Relaxed structures from a DFT study of these cases:
- an O vacancy with added Cl near the interface of monoclinic HfO2(001) on amorphous SiO2
- an O vacancy near the interface of monoclinic HfO2(001) on amorphous SiO2

They can include metastable forms and reference structures, such as a clean host or a free molecule. Learned potentials proposed many of the starting structures, and made any amorphous part.

A periodic cell (ClHf50O177Si39, charge -1), relaxed in r2SCAN:
267
Lattice="11.4649 0 0 0.1224 11.5557 0 0 0 26.6217" pbc="T T T"
O 0.52 4.089 0.038
O 10.474 1.851 0.092
O 2.861 8.651 0.085
O 7.919 8.85 0.108
O 3.431 11.328 0.07
O 1.157 6.733 0.197
O 6.136 4.17 0.286
O 2.761 2.302 0.499
O 9.623 5.297 0.519
O 0.565 9.314 0.503
O 7.428 0.26 0.618
Hf 5.652 11.413 0.693
O 5.442 7.012 0.754
Hf 3.53 6.785 0.952
Hf 9.977 9.02 0.976
Hf 0.762 2.235 1.213
Hf 7.741 4.493 1.234
Hf 9.106 0.788 1.397
Hf 4.712 3.198 1.373
Hf 2.392 10.105 1.544
Hf 0.117 5.584 1.578
O 3.593 4.899 1.731
Hf 6.81 7.989 1.677
O 1.173 0.315 1.758
O 8.293 2.69 1.793
O 5.841 9.727 1.874
O 10.616 7.356 1.99
O 5.457 1.449 2.34
O 10.118 10.688 2.394
O 0.9 3.773 2.53
O 7.737 6.165 2.456
O 3.28 8.355 2.556
O 10.798 1.747 2.726
O 8.602 8.669 2.714
O 3.853 10.972 2.75
O 6.28 4.021 2.808
O 1.668 6.274 2.806
O 3.538 2.86 3.218
O 10.316 5.117 3.22
O 8.134 0.562 3.279
O 1.242 9.74 3.266
O 5.884 7.585 3.495
Hf 0.199 0.007 3.651
Hf 7.134 2.299 3.682
Hf 2.607 4.62 3.693
Hf 9.482 6.971 3.709
Hf 4.826 9.353 3.74
Hf 3.962 1.057 4.019
Hf 1.766 7.931 4.128
Hf 8.659 10.302 4.098
Hf 10.848 3.353 4.15
Hf 6.309 5.685 4.173
O 1.926 0.794 4.382
O 6.644 10.042 4.431
O 8.845 3.038 4.491
O 4.311 5.394 4.453
O 11.22 7.553 4.549
O 5.857 1.314 5.013
O 10.545 10.55 5.038
O 1.303 3.633 5.085
O 8.218 5.926 5.112
O 3.644 8.246 5.147
O 11.141 1.468 5.321
O 4.36 10.726 5.326
O 6.596 3.779 5.37
O 2.055 6.074 5.402
O 8.943 8.384 5.359
O 3.586 2.034 5.888
O 10.49 4.38 5.946
O 1.357 8.955 5.917
O 8.273 11.283 5.928
O 5.95 6.564 6.051
Hf 1.581 1.733 6.28
Hf 10.843 8.608 6.34
Hf 6.267 10.949 6.289
Hf 8.471 4.047 6.352
Hf 3.917 6.343 6.377
Hf 9.9 0.413 6.714
Hf 5.312 2.741 6.707
Hf 3.105 9.643 6.742
Hf 0.768 5.051 6.788
Hf 7.695 7.333 6.789
O 6.688 9.095 7.05
O 2.115 11.428 7.002
O 8.967 2.232 7.117
O 4.351 4.518 7.115
O 11.314 6.847 7.225
O 6.21 1.038 7.631
O 10.878 10.26 7.636
O 1.645 3.341 7.692
O 8.577 5.632 7.777
O 4.005 7.937 7.752
O 0.092 1.285 7.928
O 4.779 10.509 7.905
O 7.004 3.618 7.982
O 2.444 5.899 8.035
O 9.347 8.179 8.011
O 8.856 0.086 8.527
O 4.274 2.424 8.512
O 2.022 9.289 8.509
O 11.131 4.684 8.598
O 6.676 7.026 8.679
Hf 7.904 1.87 8.915
Hf 5.659 8.794 8.929
Hf 1.091 11.108 8.857
Hf 3.313 4.191 8.975
Hf 10.225 6.499 9.066
Hf 4.721 0.597 9.277
Hf 9.379 9.812 9.349
Hf 0.131 2.88 9.385
Hf 7.081 5.19 9.453
Hf 2.516 7.542 9.469
O 2.712 0.254 9.601
O 7.393 9.557 9.634
O 5.084 4.882 9.836
O 9.62 2.438 9.885
O 0.545 7.039 9.905
O 6.614 0.836 10.214
O 11.296 10.058 10.189
O 1.994 3.165 10.279
O 8.951 5.405 10.447
O 4.452 7.725 10.379
O 0.456 0.944 10.511
O 7.336 3.28 10.523
O 5.137 10.218 10.486
O 2.83 5.58 10.652
O 9.706 7.903 10.687
O 4.316 1.619 11.027
O 2.131 8.748 11.135
O 11.21 3.91 11.234
O 8.985 10.91 11.152
Hf 2.334 1.156 11.492
O 6.703 6.063 11.53
Hf 9.143 3.622 11.603
Hf 7.02 10.445 11.558
Hf 4.696 5.847 11.67
Hf 0.16 8.147 11.7
Hf 10.821 11.351 11.807
Hf 6.121 2.159 11.859
Hf 3.935 9.396 11.94
Hf 1.529 4.544 12.026
Hf 8.415 7.019 12.334
O 7.528 8.706 12.253
O 3.115 11.094 12.259
O 4.926 3.849 12.474
O 1.46 6.815 12.642
O 11.042 9.691 12.746
O 6.725 0.513 12.825
O 2.49 2.832 12.793
O 0.815 0.514 13.047
O 4.036 7.568 12.982
Cl 9.722 1.669 13.115
O 7.46 3.194 13.058
O 10.487 6.925 13.075
O 5.47 10.218 13.134
O 9.3 4.817 13.24
O 3.241 5.294 13.314
Si 3.923 3.073 13.545
O 4.785 1.648 13.598
Si 2.736 6.801 13.631
O 0.467 4.674 13.675
Si 10.602 5.505 13.951
Si 5.455 0.081 14.063
O 1.766 9.751 14.217
O 8.163 7.031 14.332
Si 1.035 11.238 14.417
Si 7.475 3.848 14.61
O 3.641 3.426 15.06
O 2.396 7.359 15.116
O 11.027 11.022 15.095
O 4.333 11.158 15.065
O 6.495 0.38 15.307
O 1.813 0.423 15.546
O 7.858 2.569 15.64
O 10.451 5.399 15.563
Si 1.819 8.816 15.559
O 9.188 9.109 15.579
Si 8.322 7.732 15.755
O 0.303 8.733 16.108
Si 10.544 9.818 16.07
Si 3.22 11.184 16.178
Si 6.774 1.573 16.341
O 6.862 8.013 16.37
Si 4.245 3.532 16.535
O 2.761 9.653 16.58
O 5.501 2.542 16.684
O 4.556 5.104 16.737
O 9.023 6.89 16.987
Si 10.255 5.859 17.096
O 3.51 0.401 17.533
O 4.613 7.691 17.533
O 10.312 10.425 17.541
O 3.088 3.054 17.562
O 0.137 6.59 17.604
Si 6.079 8.382 17.713
O 7.161 0.873 17.765
O 6.185 9.982 17.83
Si 4.18 6.168 17.888
O 10.014 4.694 18.24
O 2.616 6.096 18.201
Si 2.943 1.664 18.368
O 1.392 1.417 18.731
Si 6.939 11.133 18.688
Si 1.18 6.424 18.814
O 6.636 7.773 19.135
Si 9.977 10.6 19.099
O 5.029 5.686 19.179
O 8.366 10.634 19.309
O 10.551 0.397 19.637
O 3.873 1.789 19.68
Si 10.716 4.402 19.702
O 1.289 7.783 19.656
O 0.642 5.232 19.766
Si 0.294 1.422 19.918
O 10.657 9.382 19.941
O 5.868 11.418 19.87
O 11.056 2.862 19.979
Si 6.147 6.499 20.002
O 7.404 5.547 20.305
Si 0.65 8.965 20.516
O 1.718 10.194 20.48
Si 4.738 0.841 20.655
O 9.787 4.861 20.95
O 1.093 1.039 21.302
O 5.434 6.869 21.428
O 5.766 1.77 21.478
Si 8.313 5.053 21.544
O 3.612 0.045 21.554
Si 2.136 11.281 21.624
O 5.177 4.246 21.946
O 7.698 3.638 22.113
O 0.496 8.505 22.067
Si 6.195 3.047 22.337
Si 5.004 5.753 22.522
O 8.293 6.216 22.698
O 3.519 5.882 23.089
O 1.698 10.614 23.062
Si 0.719 9.341 23.429
O 5.977 5.865 23.813
O 6.025 2.515 23.87
Si 7.374 6.623 23.987
O 10.752 9.818 23.984
O 10.101 0.713 24.326
O 1.684 4.72 24.343
O 7.097 8.185 24.255
O 11.235 2.991 24.399
Si 3.199 5.21 24.541
O 8.251 10.432 24.504
O 3.504 1.45 24.569
O 1.314 8.391 24.592
O 10.676 5.499 24.747
Si 9.779 10.782 24.813
Si 4.782 2.454 24.881
O 4.11 3.914 24.907
Si 0.316 4.37 25.052
Si 11.076 1.621 25.195
O 8.111 6.03 25.311
Si 7.247 9.429 25.301
O 1.107 1.067 25.655
O 3.437 6.248 25.698
O 5.912 10.208 25.716
Si 9.658 6.215 25.773
Si 2.742 1.1 25.961
O 10.112 7.725 25.998
Si 1.363 8.217 26.192
O 5.196 1.845 26.347
O 9.949 10.782 26.43

A periodic cell (ClHf50O177Si39, charge -1), relaxed in r2SCAN:
267
Lattice="11.4649 0 0 0.1224 11.5557 0 0 0 26.6217" pbc="T T T"
O 0.524 4.091 0.041
O 10.484 1.843 0.09
O 2.87 8.657 0.089
O 7.928 8.848 0.102
O 3.444 11.331 0.08
O 1.161 6.743 0.195
O 6.144 4.178 0.288
O 2.766 2.308 0.498
O 9.642 5.308 0.52
O 0.577 9.325 0.511
O 7.445 0.266 0.604
O 5.44 7.035 0.749
Hf 5.671 11.417 0.685
Hf 3.531 6.796 0.959
Hf 9.983 9.032 0.976
Hf 0.769 2.246 1.215
Hf 7.75 4.508 1.231
Hf 9.112 0.803 1.397
Hf 4.722 3.207 1.384
Hf 0.124 5.596 1.579
Hf 2.401 10.114 1.552
O 3.606 4.911 1.74
Hf 6.811 8.004 1.676
O 1.187 0.332 1.765
O 8.303 2.704 1.791
O 5.848 9.749 1.882
O 10.622 7.37 1.987
O 5.466 1.458 2.351
O 7.736 6.184 2.444
O 10.122 10.705 2.388
O 0.906 3.787 2.532
O 3.285 8.373 2.563
O 10.804 1.758 2.726
O 8.605 8.688 2.715
O 6.288 4.035 2.81
O 1.677 6.293 2.802
O 3.851 10.986 2.77
O 3.54 2.872 3.221
O 10.315 5.133 3.208
O 8.131 0.576 3.271
O 1.241 9.759 3.265
O 5.88 7.603 3.489
Hf 0.207 0.025 3.655
Hf 7.138 2.314 3.685
Hf 2.615 4.64 3.694
Hf 9.491 6.993 3.707
Hf 4.832 9.377 3.754
Hf 3.966 1.075 4.031
Hf 10.853 3.373 4.144
Hf 1.771 7.954 4.132
Hf 8.66 10.323 4.101
Hf 6.311 5.708 4.168
O 1.93 0.807 4.402
O 6.648 10.059 4.449
O 8.849 3.048 4.491
O 4.317 5.405 4.465
O 11.222 7.584 4.548
O 5.861 1.343 5.026
O 10.545 10.58 5.04
O 1.307 3.663 5.087
O 8.213 5.958 5.092
O 3.645 8.281 5.155
O 11.148 1.499 5.332
O 4.368 10.76 5.342
O 6.6 3.807 5.376
O 2.067 6.111 5.39
O 8.946 8.416 5.362
O 3.589 2.071 5.897
O 10.483 4.433 5.898
O 1.357 9.002 5.91
O 8.276 11.331 5.92
O 5.948 6.614 6.036
Hf 1.586 1.753 6.295
Hf 8.478 4.082 6.341
Hf 10.845 8.649 6.344
Hf 6.272 10.992 6.304
Hf 3.92 6.382 6.379
Hf 9.901 0.448 6.721
Hf 5.315 2.773 6.721
Hf 0.76 5.085 6.761
Hf 7.694 7.371 6.782
Hf 3.093 9.691 6.756
O 2.125 11.476 7.045
O 8.986 2.278 7.136
O 4.369 4.56 7.137
O 6.706 9.149 7.078
O 11.325 6.887 7.203
O 10.878 10.303 7.648
O 6.216 1.078 7.653
O 1.65 3.378 7.703
O 8.553 5.676 7.734
O 3.991 7.981 7.758
O 4.778 10.552 7.925
O 0.095 1.321 7.952
O 7.009 3.642 7.982
O 2.437 5.935 8.023
O 9.355 8.207 8.022
O 8.831 0.12 8.515
O 4.265 2.452 8.531
O 11.086 4.704 8.487
O 2.003 9.336 8.506
O 6.634 7.053 8.65
Hf 7.923 1.913 8.922
Hf 5.661 8.833 8.928
Hf 1.059 11.148 8.924
Hf 3.305 4.228 8.975
Hf 10.245 6.533 9.056
Hf 4.704 0.636 9.31
Hf 0.17 2.949 9.367
Hf 7.065 5.229 9.416
Hf 9.395 9.858 9.371
Hf 2.485 7.586 9.451
O 2.701 0.279 9.664
O 7.399 9.524 9.692
O 9.658 2.475 9.901
O 5.07 4.9 9.861
O 0.528 7.152 9.877
O 6.622 0.874 10.236
O 11.259 10.122 10.23
O 2.01 3.166 10.305
O 8.903 5.492 10.355
O 4.435 7.737 10.39
O 7.32 3.368 10.532
O 5.145 10.239 10.494
O 0.429 1.003 10.574
O 2.81 5.607 10.622
O 9.7 7.945 10.721
O 11.263 4.306 11.003
O 4.357 1.622 11.087
O 2.116 8.863 11.091
O 8.944 10.986 11.098
Hf 2.308 1.173 11.547
Hf 9.254 3.76 11.526
O 6.693 6.132 11.527
Hf 4.704 5.913 11.637
Hf 7.034 10.434 11.582
Hf 0.119 8.295 11.704
Hf 6.22 2.164 11.841
Hf 3.886 9.423 11.9
Hf 10.542 0.013 11.985
Hf 1.536 4.604 12.014
O 3.145 11.133 12.32
Hf 8.424 7.048 12.354
O 7.542 8.765 12.367
O 5.11 3.797 12.581
O 1.482 6.924 12.555
O 10.944 9.821 12.747
O 8.054 2.63 12.813
O 2.568 2.869 12.821
O 6.994 0.526 12.914
Cl 10.837 2.484 13.017
O 4.025 7.666 13.011
O 0.86 0.396 13.125
O 9.29 5.046 13.066
O 5.446 10.322 13.109
O 3.286 5.36 13.226
O 10.478 7.137 13.187
Si 4.019 3.014 13.545
Si 8.456 1.169 13.611
Si 2.721 6.845 13.582
O 4.748 1.502 13.65
O 0.486 4.915 13.651
Si 10.558 5.645 13.929
Si 5.194 11.486 14.219
O 1.659 9.636 14.263
O 8.062 6.942 14.353
Si 0.936 11.118 14.476
O 3.863 3.494 15.041
O 2.335 7.259 15.107
O 3.982 10.865 15.083
O 10.913 10.929 15.122
O 8.161 1.574 15.224
O 6.122 0.12 15.425
O 10.37 5.378 15.526
Si 1.642 8.652 15.567
O 8.984 9.097 15.567
O 1.619 0.287 15.704
Si 8.224 7.659 15.762
O 11.548 8.523 15.963
Si 10.403 9.69 16.027
Si 6.889 1.302 16.196
Si 2.978 10.987 16.316
O 5.969 2.65 16.403
O 6.763 7.856 16.406
Si 4.587 3.5 16.468
O 2.468 9.476 16.709
O 4.776 5.069 16.81
O 9.017 6.888 16.991
Si 10.234 5.83 17.068
O 3.496 2.87 17.476
O 10.287 10.218 17.536
O 3.458 0.206 17.593
O 0.149 6.514 17.577
O 4.567 7.641 17.645
O 7.195 0.738 17.696
Si 6.063 8.284 17.775
Si 4.199 6.082 17.933
O 6.254 9.873 17.889
O 2.617 5.935 18.134
O 9.993 4.662 18.218
Si 3.072 1.593 18.348
O 1.491 1.591 18.665
Si 7.013 11.048 18.704
Si 1.199 6.324 18.777
Si 10.051 10.518 19.084
O 6.65 7.664 19.172
O 4.965 5.628 19.284
O 8.449 10.616 19.351
O 10.708 0.322 19.468
O 1.333 7.681 19.63
O 3.956 1.69 19.685
Si 10.7 4.343 19.675
O 0.645 5.143 19.733
Si 0.372 1.412 19.826
O 11.02 2.791 19.946
O 5.961 11.367 19.892
O 10.731 9.334 19.967
Si 6.141 6.413 20.054
O 7.386 5.436 20.324
Si 0.729 8.879 20.504
O 1.811 10.099 20.453
Si 4.812 0.764 20.684
O 9.793 4.812 20.937
O 1.175 0.98 21.192
O 5.808 1.713 21.519
O 5.48 6.824 21.488
Si 8.327 4.992 21.559
Si 2.189 11.219 21.579
O 3.796 11.52 21.558
O 5.211 4.198 21.987
O 0.572 8.44 22.061
O 7.737 3.578 22.152
Si 6.23 2.998 22.374
Si 5.03 5.704 22.568
O 8.295 6.174 22.697
O 1.705 10.598 23.02
O 3.538 5.847 23.105
Si 0.74 9.319 23.407
O 6.052 2.481 23.907
O 5.996 5.825 23.861
O 10.761 9.802 23.93
Si 7.388 6.601 23.993
O 7.107 8.167 24.248
O 10.124 0.696 24.313
O 1.695 4.691 24.348
O 11.23 2.986 24.404
O 8.269 10.412 24.485
O 3.521 1.44 24.58
Si 3.205 5.19 24.56
O 1.328 8.405 24.598
O 10.695 5.505 24.745
Si 9.799 10.761 24.788
Si 4.795 2.441 24.901
O 4.127 3.901 24.923
Si 0.32 4.363 25.055
Si 11.084 1.61 25.193
O 8.135 6.029 25.317
Si 7.261 9.418 25.29
O 1.118 1.062 25.65
O 3.436 6.234 25.711
O 5.93 10.207 25.708
Si 9.681 6.225 25.774
Si 2.749 1.099 25.969
O 10.13 7.738 25.991
Si 1.369 8.229 26.197
O 5.206 1.843 26.368
O 9.968 10.768 26.404

A periodic cell (ClHf50O177Si39, net moment 1 μB), relaxed in r2SCAN:
267
Lattice="11.4649 0 0 0.1224 11.5557 0 0 0 26.6217" pbc="T T T"
O 0.518 4.103 0.042
O 10.467 1.872 0.105
O 2.86 8.662 0.092
O 7.911 8.85 0.105
O 3.419 11.341 0.07
O 1.161 6.744 0.209
O 6.133 4.179 0.293
O 2.757 2.312 0.5
O 9.604 5.313 0.506
O 0.559 9.321 0.509
O 7.419 0.27 0.625
O 5.444 7.012 0.746
Hf 5.646 11.419 0.676
Hf 3.531 6.79 0.934
Hf 9.969 9.024 0.974
Hf 0.758 2.241 1.214
Hf 7.737 4.498 1.24
Hf 9.1 0.793 1.4
Hf 4.701 3.206 1.368
Hf 2.381 10.112 1.544
Hf 0.104 5.59 1.574
O 3.58 4.91 1.736
Hf 6.799 7.998 1.673
O 1.16 0.32 1.765
O 8.282 2.693 1.806
O 5.821 9.731 1.873
O 10.603 7.36 1.999
O 5.442 1.456 2.343
O 10.106 10.691 2.407
O 0.882 3.779 2.536
O 7.724 6.169 2.467
O 3.263 8.353 2.56
O 10.787 1.75 2.733
O 8.589 8.673 2.717
O 6.265 4.026 2.814
O 1.639 6.272 2.824
O 3.835 10.973 2.758
O 3.515 2.86 3.215
O 10.29 5.113 3.216
O 8.118 0.56 3.284
O 1.228 9.74 3.273
O 5.865 7.583 3.494
Hf 0.181 0.003 3.649
Hf 7.115 2.296 3.676
Hf 2.589 4.621 3.689
Hf 9.463 6.969 3.706
Hf 4.805 9.349 3.735
Hf 3.945 1.059 4.01
Hf 10.829 3.354 4.146
Hf 1.746 7.93 4.124
Hf 8.644 10.302 4.094
Hf 6.292 5.687 4.169
O 1.908 0.793 4.388
O 6.627 10.037 4.435
O 8.827 3.034 4.502
O 4.293 5.392 4.461
O 11.2 7.546 4.562
O 5.835 1.31 5.015
O 10.526 10.542 5.048
O 1.281 3.629 5.093
O 8.2 5.921 5.127
O 3.622 8.241 5.15
O 11.12 1.462 5.328
O 4.338 10.718 5.331
O 6.576 3.775 5.373
O 2.034 6.066 5.417
O 8.92 8.378 5.367
O 3.564 2.035 5.888
O 1.336 8.945 5.93
O 8.253 11.285 5.931
O 10.47 4.382 5.952
O 5.931 6.565 6.056
Hf 1.563 1.725 6.271
Hf 8.452 4.043 6.346
Hf 10.822 8.6 6.338
Hf 6.248 10.943 6.28
Hf 3.899 6.34 6.373
Hf 9.879 0.406 6.707
Hf 5.289 2.74 6.695
Hf 3.085 9.638 6.736
Hf 0.749 5.042 6.786
Hf 7.675 7.327 6.79
O 2.088 11.42 7.01
O 8.949 2.228 7.128
O 4.326 4.514 7.123
O 6.674 9.092 7.062
O 11.293 6.836 7.245
O 6.188 1.039 7.63
O 10.853 10.256 7.643
O 1.621 3.333 7.706
O 8.558 5.619 7.809
O 3.982 7.933 7.755
O 0.067 1.282 7.937
O 4.759 10.504 7.907
O 6.975 3.616 7.981
O 9.327 8.166 8.018
O 2.423 5.89 8.051
O 8.826 0.077 8.53
O 4.247 2.417 8.51
O 2.008 9.284 8.527
O 11.098 4.66 8.614
O 6.65 7.013 8.687
Hf 7.862 1.853 8.889
Hf 5.635 8.787 8.925
Hf 1.061 11.094 8.856
Hf 3.293 4.182 8.971
Hf 10.202 6.481 9.06
Hf 4.684 0.588 9.262
Hf 9.356 9.803 9.341
Hf 0.127 2.857 9.37
Hf 7.053 5.177 9.449
Hf 2.494 7.534 9.46
O 2.68 0.257 9.602
O 7.372 9.527 9.659
O 5.062 4.872 9.841
O 9.597 2.437 9.897
O 0.523 7 9.915
O 6.577 0.821 10.203
O 11.281 10.009 10.19
O 1.962 3.158 10.296
O 4.421 7.719 10.378
O 0.418 0.914 10.523
O 7.326 3.254 10.507
O 8.916 5.373 10.524
O 5.107 10.207 10.487
O 2.799 5.577 10.677
O 9.667 7.869 10.693
O 4.286 1.617 11.02
O 8.976 10.879 11.145
O 2.096 8.688 11.168
O 11.182 3.901 11.266
Hf 2.297 1.146 11.491
Hf 9.169 3.571 11.545
O 6.666 6.105 11.523
Hf 6.995 10.473 11.546
Hf 4.656 5.857 11.666
Hf 0.145 8.048 11.711
Hf 6.075 2.168 11.823
Hf 10.821 11.246 11.819
Hf 3.908 9.392 11.946
Hf 1.524 4.515 12.041
O 3.075 11.081 12.248
Hf 8.342 7.064 12.283
O 7.539 8.769 12.332
O 4.911 3.86 12.469
O 6.725 0.555 12.797
O 2.486 2.816 12.8
O 1.398 6.807 12.779
O 10.999 9.565 12.764
Cl 9.619 1.55 13.046
O 7.435 3.291 13
O 10.373 6.579 12.958
O 4.021 7.561 12.98
O 0.774 0.472 13.053
O 5.454 10.268 13.123
O 3.231 5.291 13.319
Si 3.916 3.082 13.547
O 4.771 1.658 13.575
O 9.389 4.352 13.743
O 0.52 4.543 13.728
Si 2.743 6.797 13.678
Si 5.467 0.129 14.059
Si 10.673 5.368 14.062
O 1.808 9.741 14.229
O 8.122 6.865 14.301
Si 1.047 11.214 14.431
Si 7.957 3.781 14.468
O 3.674 3.433 15.067
O 11.041 10.945 15.094
O 4.392 11.197 15.103
O 2.496 7.374 15.169
O 6.544 0.52 15.255
O 1.831 0.438 15.526
O 9.279 8.911 15.51
O 8.054 2.625 15.632
Si 1.891 8.828 15.589
O 10.705 5.56 15.656
Si 8.303 7.614 15.717
Si 10.572 9.712 16.047
O 0.378 8.69 16.123
Si 3.249 11.239 16.189
Si 6.864 1.678 16.311
O 6.867 8.021 16.314
Si 4.324 3.632 16.514
O 5.667 2.743 16.607
O 2.796 9.711 16.602
O 4.556 5.225 16.656
O 8.902 6.71 16.956
Si 10.267 5.886 17.178
O 3.544 0.493 17.517
O 4.616 7.78 17.504
O 10.254 10.322 17.495
O 3.232 3.142 17.593
O 7.205 0.94 17.723
Si 6.11 8.417 17.676
Si 4.141 6.262 17.831
O 11.441 6.767 17.842
O 6.291 10.014 17.78
O 2.556 6.197 18.086
O 10.086 4.632 18.221
Si 3.013 1.753 18.383
O 1.451 1.557 18.719
Si 7 11.186 18.652
Si 1.178 6.458 18.872
O 4.967 5.745 19.125
O 6.644 7.776 19.09
Si 10.026 10.589 19.062
O 8.421 10.711 19.304
O 10.667 0.378 19.516
O 3.926 1.829 19.703
Si 10.756 4.381 19.71
O 0.711 5.174 19.745
O 1.374 7.746 19.797
O 5.901 11.453 19.811
Si 0.35 1.44 19.898
O 10.712 9.38 19.91
O 11.044 2.841 20.037
Si 6.125 6.504 19.955
O 7.372 5.53 20.25
O 1.764 10.19 20.492
Si 0.684 8.974 20.55
Si 4.789 0.852 20.651
O 9.79 4.907 20.901
O 1.142 1.036 21.276
O 5.425 6.862 21.389
O 3.664 0.045 21.54
O 5.829 1.756 21.483
Si 8.307 5.078 21.494
Si 2.185 11.285 21.625
O 5.185 4.237 21.923
O 7.715 3.666 22.096
O 0.469 8.559 22.101
Si 6.22 3.056 22.332
Si 5.006 5.748 22.491
O 8.281 6.257 22.633
O 3.525 5.872 23.071
O 1.738 10.639 23.07
Si 0.739 9.384 23.456
O 5.985 5.874 23.776
O 6.034 2.533 23.867
Si 7.378 6.641 23.941
O 10.789 9.873 24.033
O 7.091 8.198 24.235
O 10.069 0.749 24.348
O 1.697 4.715 24.345
O 11.225 3.014 24.403
Si 3.209 5.216 24.529
O 8.258 10.434 24.509
O 3.504 1.466 24.567
O 1.327 8.409 24.601
O 10.7 5.528 24.747
Si 9.774 10.812 24.834
Si 4.788 2.465 24.876
O 4.123 3.927 24.916
Si 0.324 4.387 25.053
Si 11.063 1.649 25.203
O 8.126 6.043 25.254
Si 7.246 9.43 25.291
O 1.096 1.089 25.66
O 3.438 6.264 25.681
O 5.912 10.212 25.709
Si 9.656 6.23 25.755
Si 2.735 1.114 25.956
O 10.112 7.738 26.001
Si 1.362 8.227 26.197
O 5.196 1.852 26.344
O 9.936 10.806 26.454
